Simulation summary

Within band alignment in G0W0 (on r²SCAN's bands), the (201) surface of HgAu2Se2 (C2/m) (remark: the crystal distorts in a learned potential) is found to have an ionisation energy by G0W0 of 6.28 eV and an electron affinity by G0W0 at the most stable face of 4.20 eV.
The (110) surface of Hg2Nb2O7 (Fd-3m) was studied in band alignment in G0W0 (on r²SCAN's bands) (remark: a learned potential puts a cut that couldn't be used 0.56 J/m² lower; the crystal distorts in a learned potential), where its ionisation energy by G0W0 equals 6.11 eV, its electron affinity by G0W0 equals 4.22 eV, its margin for making hydrogen at pH 7 by G0W0 equals -0.19 eV, its margin for making oxygen at pH 7 by G0W0 equals 0.86 eV and its limiting margin for splitting neutral water by G0W0 at the most stable face equals -0.19 eV.
Within band alignment in G0W0 (on r²SCAN's bands), the (110) facet of CdZn3Te4 (P-43m) is found to have an ionisation energy by G0W0 of 6.22 eV and an electron affinity by G0W0 at the most stable face of 3.95 eV.
Within band alignment in G0W0 (on r²SCAN's bands), the (100) surface of MgHg4Te5 (I-4) is found to have an ionisation energy by G0W0 of 5.64 eV and an electron affinity by G0W0 at the most stable face of 5.03 eV.
Within band alignment in G0W0 (on r²SCAN's bands), the (001) facet of HgC4N2H14Cl4 (P2_1/c) is found to have an ionisation energy by G0W0 of 8.10 eV and an electron affinity by G0W0 at the most stable face of 3.65 eV.
Within band alignment in G0W0 (on r²SCAN's bands), the (010) surface of Mg2ZnTe3 (Cc) is found to have an ionisation energy by G0W0 of 6.90 eV, an electron affinity by G0W0 of 3.38 eV, a margin for making hydrogen at pH 7 by G0W0 of 0.64 eV, a margin for making oxygen at pH 7 by G0W0 of 1.64 eV and a limiting margin for splitting neutral water by G0W0 at the most stable face of 0.64 eV.
Within band alignment in G0W0 (on r²SCAN's bands), the (01-12) facet of LiNbF6 (lithium hexafluoroniobate) (R-3) is found to have an ionisation energy by G0W0 of 13.09 eV and an electron affinity by G0W0 at the most stable face of 3.26 eV.
Within band alignment in G0W0 (on r²SCAN's bands), the (10-110) facet of Mg5Se4S (R-3m) is found to have an ionisation energy by G0W0 of 6.28 eV and an electron affinity by G0W0 at the most stable face of 2.66 eV.
Within band alignment in G0W0 (on r²SCAN's bands), the (100) facet of SrCaSn (Pnma) (remark: about 0.9 eV more on a face of like energy) is found to have an ionisation energy by G0W0 of 2.72 eV, an electron affinity by G0W0 of 1.96 eV, a barrier for holes from InP by G0W0 at the most stable face of -3.27 eV and a limiting barrier from InP by G0W0 of -3.27 eV.
The (010) surface of Li2Tl2GeTe4 (Ibam) was studied in band alignment in G0W0 (on r²SCAN's bands), where its ionisation energy by G0W0 equals 6.12 eV and its electron affinity by G0W0 at the most stable face equals 4.90 eV.
Within band alignment in G0W0 (on r²SCAN's bands), the (100) facet of o-MgB12C2 (atoms: as cut) is found to have an ionisation energy by G0W0 of 7.38 eV and an electron affinity by G0W0 of 4.21 eV.
Within band alignment in G0W0 (on r²SCAN's bands), the (110) facet of Pb6SiO8 (F-43m) (remark: the crystal distorts in a learned potential) is found to have an ionisation energy by G0W0 of 6.17 eV, an electron affinity by G0W0 of 2.56 eV, a barrier for holes from rutile TiO2 by G0W0 of -2.01 eV, a limiting barrier from rutile TiO2 by G0W0 of -2.01 eV and a barrier for electrons from rutile TiO2 by G0W0 at the most stable face of 2.22 eV.
Within band alignment in G0W0 (on r²SCAN's bands), the (001) facet of Pb3(BO3)2 (C2/m) is found to have an ionisation energy by G0W0 of 6.43 eV, an electron affinity by G0W0 of 2.06 eV, a barrier for holes from silicon by G0W0 at the most stable face of 0.49 eV, a limiting barrier from silicon by G0W0 of 0.49 eV and a barrier for electrons from silicon by G0W0 at the most stable face of 2.56 eV.
The (100) facet of CaGeF6 (Fm-3m) was studied in band alignment in G0W0 (on r²SCAN's bands), where its ionisation energy by G0W0 equals 13.29 eV and its electron affinity by G0W0 at the most stable face equals 1.42 eV.
The (010) facet of Ge4Te3Se (P2/c) was studied in band alignment in G0W0 (on r²SCAN's bands) (remark: about 0.4 eV less on a face of like energy; the crystal distorts in a learned potential), where its ionisation energy by G0W0 equals 4.95 eV, its electron affinity by G0W0 equals 4.43 eV and its margin for making oxygen at pH 7 by G0W0 equals -0.30 eV.
The (0001) surface of In2HfF6 (P-3m1) (against: water) was studied in G0W0 from r²SCAN, with the vacuum from r²SCAN, where its ionisation energy by G0W0 equals 5.47 eV and its electron affinity by G0W0 equals 2.67 eV.
Within band alignment in G0W0 (on r²SCAN's bands), the (110) facet of GaAs (gallium arsenide) is found to have an ionisation energy by G0W0 of 5.74 eV and an electron affinity by G0W0 of 4.16 eV. Experiment gives it an ionisation energy of 5.56 eV (single crystal, (110) face, cleaved surface, photoelectric yield) and an electron affinity of 4.07 eV (single crystal, (110) face, photoelectric threshold minus gap).
The (001) facet of calcium metasilicate-walstromite was studied in band alignment in G0W0 (on r²SCAN's bands), where its ionisation energy by G0W0 equals 8.42 eV and its electron affinity by G0W0 at the most stable face equals 0.38 eV.
Within band alignment in G0W0 (on r²SCAN's bands), the (110) facet of In2GeSe (I-42d) (against: InP) is found to have an ionisation energy by G0W0 of 5.53 eV, an electron affinity by G0W0 of 5.13 eV, a barrier for electrons from InP by G0W0 of -0.59 eV, a barrier for holes from InP by G0W0 of -0.46 eV and a limiting barrier from InP by G0W0 of -0.59 eV.
The (0001) surface of CdRe2O8 (P-3m1) was studied in band alignment in G0W0 (on r²SCAN's bands), where its ionisation energy by G0W0 equals 10.66 eV and its electron affinity by G0W0 at the most stable face equals 3.59 eV.
Within band alignment in G0W0 (on r²SCAN's bands), the (110) facet of Pb2WO5 (C2/m) (remark: about 1.0 eV more on a face of like energy) is found to have an ionisation energy by G0W0 of 6.60 eV and an electron affinity by G0W0 at the most stable face of 2.05 eV.
The (11-20) facet of rhombohedral aluminum carbide (R-3m) was studied in band alignment in G0W0 (on r²SCAN's bands), where its ionisation energy by G0W0 equals 5.61 eV and its electron affinity by G0W0 equals 3.19 eV.
The (0001) facet of Ca3SnSe4 (R-3m) was studied in band alignment in G0W0 (on r²SCAN's bands), where its ionisation energy by G0W0 equals 5.33 eV and its electron affinity by G0W0 at the most stable face equals 2.83 eV.
The (110) facet of K4ZrSe4 (P4_2/nmc) was studied in band alignment in G0W0 (on r²SCAN's bands), where its ionisation energy by G0W0 equals 5.79 eV and its electron affinity by G0W0 equals 1.17 eV.
The (101) facet of weberite-type La3TaO7 (Cmcm) was studied in band alignment in G0W0 (on r²SCAN's bands), where its ionisation energy by G0W0 equals 7.06 eV, its electron affinity by G0W0 equals 1.43 eV, its margin for making hydrogen at pH 7 by G0W0 equals 2.59 eV, its margin for making oxygen at pH 7 by G0W0 equals 1.80 eV and its limiting margin for splitting neutral water by G0W0 at the most stable face equals 1.80 eV.
Within band alignment in G0W0 (on r²SCAN's bands), the (010) facet of SrTeO4 (strontium tellurate) (Pbcn) (remark: about 1.4 eV more on a face of like energy) is found to have an ionisation energy by G0W0 of 7.53 eV and an electron affinity by G0W0 at the most stable face of 2.09 eV.
Within band alignment in G0W0 (on r²SCAN's bands), the (100) facet of Al(SO4)F (P-1) is found to have an ionisation energy by G0W0 of 13.06 eV and an electron affinity by G0W0 at the most stable face of 2.22 eV.
The (100) facet of SrY2Si3O10 (P-1) (atoms: as cut) was studied in band alignment in G0W0 (on r²SCAN's bands), where its ionisation energy by G0W0 equals 10.97 eV and its electron affinity by G0W0 equals 2.92 eV.
Within band alignment in G0W0 (on r²SCAN's bands), the (10-1) facet of Na3BiO4 (P2/c) is found to have an ionisation energy by G0W0 of 6.82 eV, an electron affinity by G0W0 of 3.52 eV, a margin for making hydrogen at pH 7 by G0W0 of 0.51 eV, a margin for making oxygen at pH 7 by G0W0 of 1.57 eV and a limiting margin for splitting neutral water by G0W0 at the most stable face of 0.51 eV.
Within band alignment in G0W0 (on r²SCAN's bands), the (001) surface of AlTaO4 (P2/c) is found to have an ionisation energy by G0W0 of 8.92 eV and an electron affinity by G0W0 of 2.93 eV.
The (010) facet of orthorhombic beryllium silicon nitride (Pna2_1) (atoms: as cut) was studied in G0W0 from r²SCAN, with the vacuum from r²SCAN, where its ionisation energy by G0W0 equals 7.84 eV and its electron affinity by G0W0 equals 0.42 eV.
Within band alignment in G0W0 (on r²SCAN's bands), the (011) facet of Cd(HF2)2 (Fddd) is found to have an ionisation energy by G0W0 of 12.33 eV and an electron affinity by G0W0 of 3.03 eV.